When KV3O8 (space group #7) is calculated with r2SCAN+rVV10, the density is 2.73 g/cm^3, the energy relative to the most stable decomposition products is 47 meV atom⁻¹ and the cohesive energy per atom is 5.72 eV atom⁻¹. We ran DFT-r2SCAN on Ti13Ta4O4N15 (space group #164) and found that its density is 7.37 g/cm^3, its energy relative to the most stable decomposition products is 72 meV atom⁻¹, its cohesive energy per atom is 6.86 eV atom⁻¹ and its total density of states (TDOS) at EF is 0.37 per eV per atom. We ran rev-vdW-DF2 on BiSc4Se3 (space group P4/nmm) and found that its density is 5.95 g/cm^3, its energy relative to the most stable decomposition products is 68 meV atom⁻¹ and its total density of states (TDOS) at EF is 0.56 per eV per atom. When Ir3PtSn4 (space group #146) is calculated with DFT-r2SCAN, the density is 14.50 g/cm^3, the energy relative to the most stable decomposition products is 234 meV atom⁻¹, the cohesive energy per atom is 5.13 eV atom⁻¹ and the total density of states (TDOS) at EF is 0.35 per eV per atom. When Ag6BiO8(CO3) (space group #160) is calculated with r2SCAN+rVV10, the density is 7.05 g/cm^3, the energy relative to the most stable decomposition products is 138 meV atom⁻¹, the cohesive energy per atom is 3.61 eV atom⁻¹ and the total density of states (TDOS) at EF is 0.45 per eV per atom. When Ba2Sr2ZrW3O6N6 (space group R-3m) is calculated with r2SCAN+rVV10, the density is 7.99 g/cm^3, the energy relative to the most stable decomposition products is 37 meV atom⁻¹ and the cohesive energy per atom is 6.40 eV atom⁻¹. When SrHf(BO3)2 (space group #167) is calculated with r2SCAN+rVV10, the density is 5.29 g/cm^3, the energy relative to the most stable decomposition products is 5 meV atom⁻¹ and the cohesive energy per atom is 7.07 eV atom⁻¹. When BeMoO4 (space group I-4) is calculated with DFT-r2SCAN, the density is 2.45 g/cm^3, the energy relative to the most stable decomposition products is 13 meV atom⁻¹ and the cohesive energy per atom is 5.82 eV atom⁻¹.